Calculated properties

According to hybrid DFT (HSE06), a V_N-Si_B pair in h-BN in No. 194 (at the measured lattice, charge +1, spin 1/2, about C2 symmetry, nucleus: B with 3 N at 1.44 to 1.47 Å, 2.45 Å from the atom with the most spin, mean of 2 alike) has a nuclear quadrupole coupling constant of ¹¹B of 3.63 MHz, an EFG asymmetry parameter η of 0.18, a Voronoi spin population of the atom of 0.006 electrons, a spin-up minus spin-down s occupation in the atom's PAW sphere of 0.001 electrons and an atomic p spin population ρ_p (PAW sphere) of 0.004 electrons.
According to transition-state theory on PBEsol with r²SCAN+rVV10's prefactor, an isolated Na adatom on the bare MgO(100) surface (remark: the same calculation in r2SCAN+rVV10 missed its lab check on barriers) has a jump rate per path along the easiest diffusion direction at 25 °C of 2.4e+10 s⁻¹, a jump rate per path along the easiest diffusion direction at 100 °C of 7.1e+10 s⁻¹ and a jump rate per path along the easiest diffusion direction at 250 °C of 2.4e+11 s⁻¹.
According to r²SCAN-D4//ωB97X-D3(BJ), the gas-phase dissociative ionization e⁻ + La(iPr-fmd)3 → La(iPr-fmd)2 + iPr-fmd⁺ (rearranged) + 2 e⁻ (iPr-fmd: N,N'-diisopropylformamidinato) (remark: not checked against measurements) has an E_th (thermochemical, 0 K) of 10.47 eV.
At the RPBE//r²SCAN+rVV10 level, the etch step (*Sb)2(*SbH)GaBr → the surface without it + GaBr(g) (GaBr leaving; once the site has reacted with 1 HBr) on bare GaSb(110) (1.58 nm² cell) (remark: not checked against measurements; it's only for a move to another site) shows an energy change of the surface reaction up to the adsorbed products, without desorption of 0.52 eV.
At the r²SCAN+rVV10 level, an O vacancy near the interface of amorphous SiO2 on monolayer MoS2 (4.5 Å into the amorphous SiO2 from interface 1, total charge 0, reaction: Si-Si + a free H atom → Si• + H-Si, or a bridge of H) (remark: one path at one site in one model; may include a change elsewhere in the stack; the start was held apart, and is no minimum; a doubtful saddle; no saddle lies above both ends; only H's modes are counted; not checked against measurements) shows a zero-point energy contribution to the forward reaction barrier for hydrogen (¹H) of 0.000 eV, a ΔE_ZPE‡ (forward, D) of 0.000 eV, a zero-point energy correction to the reverse barrier for hydrogen of -0.182 eV, a zero-point contribution to the barrier of the back reaction with deuterium of -0.129 eV, a reaction ZPE change, products minus reactants, with ¹H of 0.182 eV and a ZPE correction to ΔE_rxn with D in place of H of 0.129 eV.
At the CCSD(T)//ωB97X-D3(BJ) level, the gas-phase dissociative electron attachment e⁻ + VHEt3 → VHEt2⁻ (rearranged) + C2H5 (remark: not checked against measurements; a large triples correction) shows an E_th (thermochemical, 0 K) of 1.15 eV.
At the hybrid DFT (HSE06) level, Si_Zr in ZrO2 in No. 137 (remark: a charge may not be stable; the carriers may be the host's own; the host's gap may be too narrow) shows a (0/-2) transition level above the valence band of 5.52 eV and a (0/-2) transition level below the conduction band of 0.19 eV.
At the optB86b-vdW on r²SCAN geometries level, Ta_i in IrSi in No. 62 (remark: not checked against measurements; it pushes an atom of Ir off its site) shows a dissolution energy of Ta, referenced to bulk Ta of 1.98 eV.
According to hybrid DFT (HSE06), an O_N-Fe_Ga pair in wurtzite GaN in No. 186 (charge +1, spin 5/2, about Cs symmetry, nucleus: Ga with 4 N at 1.94 to 1.96 Å, 3.17 Å from the atom with the most spin, mean of 2 alike) (remark: the isotropic part lacks core polarization) has a Fermi contact term for ⁶⁹Ga of 5.14 MHz and an axial hyperfine coupling constant b of ⁶⁹Ga (with A∥ = a + 2b) of 1.04 MHz.
At the RPBE at r²SCAN's lattice level, Al on Zr's site next to N on O's site in HfZrO4 in Pc (polar orthorhombic phase, Hf and Zr in alternate (001) planes, charge +3, at a 3-fold site of O, C1 symmetry, local vibrational mode: the 2nd highest of 2, an asymmetric O-N-O stretch) (remark: its lab check passed, but had no case like this) shows a mode frequency (harmonic) of 904 cm⁻¹.
At the ωB97X-D3(BJ) level, the pre-reaction complex of the gas-phase ligand exchange HfH2Cl2 + BH3 → HfH3Cl + BH2Cl (singlet) shows a S_rel (298 K, 1 bar, separated reactants as zero) of -144.3 J/(mol K), a Hf–B bond length (additional bond between the reactants) of 2.28 Å, a Mayer bond order for the additional inter-reactant Hf-B bond of 0.56, a Hf–H bond length (additional bond between the reactants) of 2.11 Å, a Mayer bond order for the additional inter-reactant Hf-H bond of 0.30 and a H–B bond length (additional bond between the reactants) of 1.25 Å.
According to r²SCAN on HSE06 geometries, F on O's site next to Ti on Hf's site in HfO2 in Pca21 (charge +2, spin 1/2, on the O site with 3 Hf at a mean 2.10 Å, about C1 symmetry, nucleus: Ti with 6 O at 1.88 to 2.10 Å and 1 F at 2.47 Å, part of the defect, 2.1 Å from the atom with the most spin) (remark: not checked against measurements; the electron may be partly the host's own) has a C_Q(⁴⁷Ti) of 46.0 MHz.
According to HSE06-D3(BJ)//r²SCAN+rVV10, the reaction Co* + TiF4(g) → [1 Ti in Co's place, with 2 F adsorbed]* + CoF2(g) at a top Co atom (originally bonded to 5 O) on unpassivated CoO(100) surface (1.42 nm² cell) (remark: not checked against measurements) has a conversion reaction energy of 1.09 eV.
At the HSE06 ΔSCF on r²SCAN+rVV10 geometries level, an S atom (in F3S; bonded to 3 F, and to O of the surface) of reacted SF4 (split into F3S (on O) and F (on Al)) on Al2O3(0001) (α phase, clean surface) (coverage 0.73 per nm²) (remark: its lab check passed, but had no case like this; other products may be lower; less sure, as electrons probably drifted into a level that the hole pulls down; functionals disagree widely) shows a S 2p3/2 core-level binding energy (CLBE, from the surface's pre-adsorption vacuum level, aligned to one measured peak) of 175.54 eV.
At the optB86b-vdW level, α-In2Se3-prototype In2S3 bilayer (top layer fourfold side up, bottom layer fourfold side down) sliding from AbBcA BaCcB to AbBcA CbAaC (at -2% biaxial strain, sites lettered from the bottom, anions in capitals) (remark: not checked against measurements) shows a 2D elastic coefficient C11 for an individual layer of 86.3 N/m and a 2D elastic coefficient C12 for an individual layer of 37.5 N/m.
At the DFT-PBEsol level, the band of the antisymmetric Si-O stretch of O bonded to two Si (one mode per cell) at the reacting site before the step O-SiMe3* + AlMe3 → O-AlMe2* + SiMe4 (earlier: SiMe3(NMe2) binds at O-H and loses NMe2 as HNMe2) on OH-terminated α-cristobalite SiO2(101) with 4.9 single Si-OH groups per nm² (1.6 nm² cell) (remark: not checked against measurements; rough, from few k-points) shows an in-plane IR intensity per cell (x + y) of 12 km/mol.
According to LAK + Landauer transport, Ta at the Σ3 (112) symmetric tilt boundary with a [1-10] tilt axis in fcc iridium (substituting for Ir, 1.38 solute atoms per nm²) (remark: the same calculation in r2SCAN missed its lab check on pure metals' clean boundaries; the solute hardly binds there; the solute's site lies off the boundary plane; may not be converged) has a solute-induced increase in specific grain boundary resistance of 0.071 fΩ m², a RA product of 0.674 fΩ m², a ⟨R⟩, average electron reflection probability of 57.0 % and a G/A (Landauer) of 0.8445 ×10¹⁵ S/m².
At the ωB97M-V/SMD//B3LYP-D4 level, neutral hydrolysis of the Si–C bond of the SiC or SiCO model cluster SiF3-CH2Si(OH)3 in water (3 further explicit waters, in pure water, associative path) (remark: this method missed its lab check; no saddle was found, so a constrained structure stands in for it) shows a Gibbs free energy change at 25 °C from the separated reactants to transition state 1 (Si-O bond-forming step) of 20.9 kJ mol⁻¹.
At the DFT (r2SCAN) level, a Ga atom (bonded to 5 O; to 6 O without the defect; 3.68 Å from the defect) at interstitial H (charge -1; as H on metal; nearest metals Ga at 1.7 Å, In at 2.1 Å, In at 2.1 Å, In at 2.9 Å and Ga at 3.2 Å) in amorphous oxide with a metal composition of In:Ga:Zn = 3:2:1 (remark: not checked against measurements; a learned potential made the glass; usually not the lowest form at this charge; without the cell's charged background, about 0.2 eV higher per unit of positive charge; with the core hole its sign may differ) shows an initial-state gallium 1s core-electron binding energy minus its mean value in the film without defects of 0.34 eV and a defect-induced initial-state shift in the Ga 1s binding energy of the same atom of 0.11 eV.
At the r²SCAN+rVV10 level, the etch step (*N)2SiF2 + CHF3(g) → (*N)SiF3 + *N(CHF2) (CHF3 breaking the Si-N back bond; once the site has reacted with 1 HF; the site also has a dative bond to *NH2) on (0001)-oriented β-Si3N4 capped with F and NH at respective areal densities of 6.0 and 6.0 per nm² (1.50 nm² cell) (remark: one edge is a state of the slab's back) shows a highest occupied level of the slab relative to the vacuum level before reaction of -6.47 eV and an E_LUMO − E_vac of the slab before reaction of -1.86 eV.
According to r²SCAN+rVV10//rev-vdW-DF2, CH3O/Rh(111) with 1.9 acac nm⁻² preadsorbed (1.57 nm² cell, acac: acetylacetonate) (remark: the same calculation in rev-vdW-DF2 missed its lab check on clean surfaces; the slab's lower magnetic state isn't used) has a formation energy referenced to gas-phase CH4, H2O and H2 of 0.79 eV.
At the DFT (r2SCAN) level, an O atom (bonded to 1 In and 2 Ga; 3.40 Å from the defect) at an O vacancy (charge +2; the missing O was bonded to 1 In and 2 Ga; nearest metals In at 2.4 Å, Ga at 2.5 Å, Ga at 2.6 Å, Ga at 2.8 Å and Ga at 3.2 Å) in amorphous In-Ga-O with In:Ga = 1:2 (remark: not checked against measurements; a learned potential made the glass; includes a lasting rearrangement of the glass; without the cell's charged background, about 0.2 eV higher per unit of positive charge; with the core hole its sign may differ) shows an initial-state oxygen 1s core-electron binding energy minus its mean value in the film without defects of -0.21 eV and a defect-induced initial-state shift in the O 1s binding energy of the same atom of 0.28 eV.
According to r²SCAN+rVV10, the ligand transfer O* + SF4 → O-SF3* + F*, which hands F to a top Ti atom (originally bonded to 5 O) on (110) face of rutile TiO2 without adsorbates (1.15 nm² cell) (remark: sensitive to the slab's thickness) has a ZPE contribution to the adsorption energy of the unreacted adsorbed state of 0.03 eV and a zero-point contribution to the reaction energy, referenced to the separated reactants and taken to the product of 0.01 eV.
At the ωB97M-V/SMD//B3LYP-D4 level, the first transition state in the aqueous oxidation of the Ge-Si bond of Ge(OH)3-SiH3 (a cluster model of SiGe) by ClO⁻ (3 further explicit waters, etchant at 1 mol/L, multistep oxidation; at this point: Si-O forms) shows a WBI(Ge–Si_leaving) of 0.87, an IAO net charge q(Ge) of the central atom of 1.30 e and a q_IAO(leaving Si) of 0.45 e.
According to r²SCAN+rVV10//rev-vdW-DF2, CH3CH(CH3)NCCH3* → CH3C(CH3)NCCH3* + H* on Al/Cu-terminated θ-CuAl2(101) (remark: the same calculation in rev-vdW-DF2 missed its lab check) has an activation barrier relative to the adsorbed reactant of 1.49 eV.
According to DFT (r2SCAN), an O atom (bonded to 1 In and 2 Ga; 3.90 Å from the defect) at interstitial H (charge +1; as a hydroxyl; nearest metals In at 2.6 Å, In at 2.8 Å, In at 2.8 Å, Ga at 3.3 Å and In at 3.6 Å) in amorphous In-Ga oxide (In:Ga = 2:1) (remark: such values missed their lab check; a learned potential made the glass) has an oxygen-17 quadrupolar coupling C_Q of 2.38 MHz and an EFG asymmetry parameter η of 0.25.
According to LAK with a full core hole on r²SCAN geometries, an O atom (neighbours In at 2.08 Å (which has 5 O), In at 2.09 Å (4 O), In at 2.18 Å (6 O); 2.61 Å from the defect) at an O vacancy (charge 0; the missing O was bonded to 3 In and 1 Zn; nearest metals In at 1.7 Å, Zn at 1.9 Å, In at 2.5 Å, In at 2.6 Å and In at 3.2 Å) in amorphous oxide with a metal composition of In:Ga:Zn = 2:1:3 (remark: such values missed their lab check; a learned potential made the glass; includes a lasting rearrangement of the glass) has a shift in the O K-edge absorption threshold with respect to the same atom without the defect of -1.23 eV and an O K-edge XANES centroid shift (same atom, with defect minus without) of -0.04 eV.
According to harmonic transition-state theory on r²SCAN+rVV10//rev-vdW-DF2, HCHO* → HCO* + H* on Ru(0001) precovered with 5.9 C2H5/nm² (1.02 nm² cell) (remark: the same calculation in rev-vdW-DF2 missed its lab check on clean surfaces' barriers; the layer rearranges into a higher form than its reference, and a lower one may exist; an adsorbed state may be short-lived) has a log10 of the reverse rate constant in s⁻¹ at 300 °C, per site at unit coverages of 7.6.
At the LAK on r²SCAN geometries level, an H atom (of a hydroxyl; nearest O at 0.980 and 2.02 Å; its O has Ga at 1.85 Å (which has 4 O), Zn at 2.11 Å (5 O)) at interstitial H (charge -1; as a hydroxyl; nearest metals Ga at 2.3 Å, Zn at 2.5 Å, Zn at 2.8 Å, Ga at 2.9 Å and In at 2.9 Å) in amorphous oxide with a metal composition of In:Ga:Zn = 2:3:1 (remark: such values missed their lab check, which had only other elements; a learned potential made the glass; it may ionize in a larger cell; metals trap two of the electrons, and in HSE06 such forms are almost never as stable as charge +1) shows a C_Q(²H) of 0.252 MHz and an EFG asymmetry parameter η of 0.05.
At the optB88-vdW on rev-vdW-DF2 geometries level, an ordered monolayer of the thiol C11H24OS (R-SH → RS* + ½ H2, R = 11-hydroxyundecyl) on clean Ta(110) single-crystal surface (remark: this kind of calculation missed its lab check) shows an optimal packing density among 3.72, 4.35 and 5.21 (lowest energy per molecule) of 3.72 molecules/nm².
At the PBEsol ΔSCF on HSE06 geometries level, a Hf atom (bonded to 5 O at 1.89 to 2.17 Å; 2.9 Å from the defect's centre; 2.8 Å into the amorphous Hf0.5Zr0.5O2 from the SiO2/Hf0.5Zr0.5O2 interface nearest the channel's lower face) at interstitial H (charge +1; 4.9 Å into the amorphous Hf0.5Zr0.5O2 from the SiO2/Hf0.5Zr0.5O2 interface nearest the channel's upper face) in a stack of Hf0.5Zr0.5O2 on SiO2/Si(001) (remark: atoms' shifts narrowly missed their lab check; one small model of the interface; a final state kept from drawing electrons into an empty level; the frozen core made Hf's shifts 21% too large in test molecules) shows a Hf 4f binding energy shift relative to the average inside the defect-free amorphous Hf0.5Zr0.5O2 of 0.12 eV, a Hf 4f ΔBE (initial-state part, ref. mean BE inside a-Hf0.5Zr0.5O2 without the defect) of -0.02 eV and a Hf 4f binding energy shift arising from final-state effects, relative to the average line inside the amorphous Hf0.5Zr0.5O2 in the absence of the defect of 0.14 eV.
At the DD-PBE0 on HSE06 geometries level, a Cl_C-C_Si pair in 4H-SiC (4H polytype, charge +2, spin 1/2, on the hexagonal site of Si and the quasi-cubic site of C, about Cs symmetry, nucleus: Cl with 3 Si at 2.22 to 2.27 Å and 1 C at 2.53 Å, part of the defect, 2.53 Å from the atom with the most spin) shows a ³⁵Cl nuclear quadrupole coupling constant e²qQ/h of 25.1 MHz and a Voronoi spin population of the atom of 0.022 electrons.